First-principles data

compound  symmetry  case  functional  result
hexagonal Ni6Sn2P  No. 189  tin-119 Mössbauer spectra  DFT (r2SCAN)  Sn Mössbauer isomer shift with respect to CaSnO3 or SnO2 1.54 mm/s; ΔEQ(Sn) -0.98 mm/s; tin electric field gradient (Vzz) 11.8 ×10²¹ V/m²; tin electric field gradient (EFG) asymmetry parameter 0.00
tetragonal Ba4SiAs4  No. 137  -  r2SCAN+rVV10 shifted to the HSE06 gap  computed energy difference ΔE (absorption onset minus band gap) 0.48 eV; direct optical absorption onset E_onset at 10 μm⁻¹ 1.72 eV; direct absorption coefficient at 589 nm 15 per μm; limiting efficiency of a 0.5-micrometre-thick solar cell based on the direct absorption spectrum 19.4 %